Calculated properties

| Compound | Space group | Method | Formation energy [eV/atom] | experiment |
|---|---|---|---|---|
| Ta2Al3 | I4/mmm | DFT (PBEsol) | -0.13 | Ta2Al3 (phase not stated): formation enthalpy = -94.6 kJ/mol (298 K, Knudsen effusion mass spectrometry) |